Calculated properties

At the HSEsol level, Cu4AlGa (Pmc2_1, #26) (lattice fixed to that of Au4AlGa) shows a near-Fermi-level density of states (DOS, window half-width ≈ 0.4 eV) of 0.250 states/eV per atom.
According to TM, Sr2YFe3O9 (P-3m1, #164) has a near-Fermi-level density of states (DOS, window half-width ≈ 0.4 eV) of 0.335 states/eV per atom, a degree of spin polarisation around E_F of -49.82 % and a largest local magnetic moment (spin contribution) of 2.870 μ_B.
At the HSEsol level, Mn3IrRhTe8 (Cm, #8) (at 4 GPa) (remark: doubtful: it relaxed to a cell whose proportions differ from the given one's by over 8%) shows a near-Fermi-level density of states (DOS, window half-width ≈ 0.4 eV) of 0.272 states/eV per atom, a degree of spin polarisation around E_F of 55.53 % and a largest local magnetic moment (spin contribution) of 4.449 μ_B.
At the DFT (LDA) level, Fe3AlSiGe (P4/mmm) shows a near-Fermi-level density of states (DOS, window half-width ≈ 0.4 eV) of 0.670 states/eV per atom.
According to MS-B86bl, Al2B6P2Sb5As (Cm, #8) has a near-Fermi-level density of states (DOS, window half-width ≈ 0.4 eV) of 0.095 states/eV per atom.
At the DFT (LDA) level, Ag6BiSbO8 (R3, #146) (lattice fixed to that of Ag6BiAsO8) shows a near-Fermi-level density of states (DOS, window half-width ≈ 0.4 eV) of 0.353 states/eV per atom.
According to DFT-HSE06, Pb4Si7C (P3m1) has a near-Fermi-level density of states (DOS, window half-width ≈ 0.4 eV) of 0.139 states/eV per atom.
At the DFT (LDA) level, Ba2CaCu2Tl2O8 (I4/mmm, #139) (at 16 GPa) shows a near-Fermi-level density of states (DOS, window half-width ≈ 0.4 eV) of 0.154 states/eV per atom.
At the HSE06+D3(BJ) level, TaW3S4Se4 (Imm2, #44) shows a near-Fermi-level density of states (DOS, window half-width ≈ 0.4 eV) of 0.200 states/eV per atom.
At the DFT-PBEsol level, CGe13Si2 (P3m1, #156) (ε_biax = -1% in the (0001) plane) shows a near-Fermi-level density of states (DOS, window half-width ≈ 0.4 eV) of 0.092 states/eV per atom, an elastic strain energy of 2.612 meV per atom and a direction-averaged in-plane stress σ_ip (positive for tension) of -1.913 GPa.
According to DFT-r2SCAN, HfCoSi (Pnma, #62) (ε_biax = +1% in the (010) plane) has a near-Fermi-level density of states (DOS, window half-width ≈ 0.4 eV) of 0.638 states/eV per atom, an elastic strain energy of 2.800 meV per atom and a direction-averaged in-plane stress σ_ip (positive for tension) of 3.198 GPa.
At the DFT (LDA) level, Ta3Nb2CrC6 (P3m1, #156) shows a near-Fermi-level density of states (DOS, window half-width ≈ 0.4 eV) of 0.411 states/eV per atom, a degree of spin polarisation around E_F of 16.55 % and a largest local magnetic moment (spin contribution) of 1.601 μ_B.